First-principles data

[transition-state theory on rev-vdW-DF2//r²SCAN+rVV10] clean (100) surface of TiN, bis(ethylcyclopentadienyl)ruthenium adsorbed on a full inhibitor layer of benzaldehyde (bound by benzaldehyde → benzaldehyde*; 2.2 per nm²), A = 1.78 nm², P = 10 Pa (remark: not checked against measurements; with estimated vibrations): common logarithm of the fraction of sites occupied by the intact molecule at equilibrium at 250 °C, disregarding reactions = -7.7
[transition-state theory on r²SCAN+rVV10] bare (0001) face of ruthenium, reaction Ru(tmm)(CO)3 → Ru(tmm)(CO)2* + CO* (Ru(tmm)(CO)3 = tricarbonyl(trimethylenemethane)ruthenium) at a full inhibitor layer of octylphosphonic acid (bound by OctPO3H2 → PC8H18O3* + ½ H2; 5.7 per nm²), A = 1.57 nm², P = 10 Pa (remark: not checked against measurements; a surface atom is drawn up, over an unknown barrier; an inhibitor lifts off the surface, over an unknown barrier; from a constrained structure, not a true saddle; includes a rearrangement of the surface; other bonds change too; the final products' energy is unknown; the top may be a constrained point on the way into the layer; with estimated vibrations): log10 of the net rate per site in s⁻¹ at 150 °C, ignoring competing reactions = -93.1, log10 of the net rate per site in s⁻¹ at 250 °C, ignoring competing reactions = -75.5, log10 of the net rate per site in s⁻¹ at 350 °C, ignoring competing reactions = -63.6
[transition-state theory on HSE06-D3(BJ)//r²SCAN+rVV10] a-WO3 with 4.1 OH/nm² (W native oxide model), reaction O-[C5H13O2Si]* + HfCl4 → O-HfCl3* + [C5H13O2Si]Cl at a full inhibitor layer of trimethoxy(propyl)silane (bound by Si(nPr)(OMe)3 + H* → SiC5H13O2* + CH4O; 2.0 per nm²), A = 1.46 nm², P = 10 Pa (remark: not checked against measurements; from a constrained structure, not a true saddle; one patch of a glass that a learned potential made; the separated products may be too high; with estimated vibrations): log10 of the net rate per site in s⁻¹ at 150 °C, ignoring competing reactions = -19.3, log10 of the net rate per site in s⁻¹ at 250 °C, ignoring competing reactions = -15.8, log10 of the net rate per site in s⁻¹ at 350 °C, ignoring competing reactions = -13.3
[transition-state theory on r²SCAN+rVV10] bare (111) face of copper, reaction Ir(MeCp)(chd) → Ir(chd)* + MeCp* (Ir(MeCp)(chd) = (1,3-cyclohexadiene)(methylcyclopentadienyl)iridium) at a full inhibitor layer of aniline (bound by aniline → C6H6N* + ½ H2; 5.4 per nm²), A = 1.48 nm², P = 10 Pa (remark: not checked against measurements; a surface atom is drawn up, over an unknown barrier; from a constrained structure, not a true saddle; the final products' energy is unknown; with estimated vibrations): log10 of the net rate per site in s⁻¹ at 150 °C, ignoring competing reactions = -39.6, log10 of the net rate per site in s⁻¹ at 250 °C, ignoring competing reactions = -32.2, log10 of the net rate per site in s⁻¹ at 350 °C, ignoring competing reactions = -27.1
[HSE06-D3(BJ)//r²SCAN+rVV10] amorphous HfO2 film surface with an areal OH density of 6.7/nm², reaction O-H* + HfCpCl3 → O-HfCl3* + CpH (HfCpCl3 = trichloro(cyclopentadienyl)hafnium) at a full inhibitor layer of aniline (bound by aniline + OH* → C6H6N* + H2O; 4.2 per nm²), simulation cell cross-section 1.19 nm² (remark: not checked against measurements; a surface atom is drawn up, over an unknown barrier; from a constrained structure, not a true saddle; one patch of a glass that a learned potential made; the inhibitors move aside, over an unknown barrier): ΔETS (vs. separated reactants) = 3.22 eV, ΔE‡ (from the adsorbed state) = 3.93 eV, shift of the transition-state energy by the inhibitor, inhibited less uninhibited surface, each at its best site = 4.53 eV
[transition-state theory on optB88-vdW//r²SCAN+rVV10] bare (110) face of tungsten, reaction Ru(tmm)(CO)3 → Ru(tmm)(CO)2* + CO* (Ru(tmm)(CO)3 = tricarbonyl(trimethylenemethane)ruthenium) at a full inhibitor layer of aniline (bound by aniline → C6H6N* + ½ H2; 2.7 per nm²), A = 1.48 nm², P = 10 Pa (remark: not checked against measurements; the product can fall back, so it assumes a further step that takes 1 s; with estimated vibrations): log10 of the net rate per site in s⁻¹ at 150 °C, ignoring competing reactions = -1.1, log10 of the net rate per site in s⁻¹ at 250 °C, ignoring competing reactions = -4.1, log10 of the net rate per site in s⁻¹ at 350 °C, ignoring competing reactions = -6.1
[transition-state theory on optB88-vdW//r²SCAN+rVV10] α-cristobalite SiO2(101) slab terminated by single silanols at a coverage of 4.9 nm⁻², Mo(CO)6 adsorbed, A = 1.63 nm², P = 10 Pa (remark: not checked against measurements): common logarithm of the fraction of sites occupied by the intact molecule at equilibrium at 250 °C, disregarding reactions = -7.2
[transition-state theory on rev-vdW-DF2//r²SCAN+rVV10] amorphous Si3N4 with 4.3 NH2 and 4.3 NH per nm², carrying the product of Ru(PhEt)(Et-chd) → Ru(PhEt)* + Et-chd, H2 adsorbed, A = 1.16 nm², P = 10 Pa (remark: not checked against measurements; includes a rearrangement of the surface; one patch of a glass that a learned potential made; the precursor's own reaction is doubtful; the reference surface relaxed to a lower form; the slab has a lower form): common logarithm of the fraction of sites occupied by the intact molecule at equilibrium at 250 °C, disregarding reactions = -8.7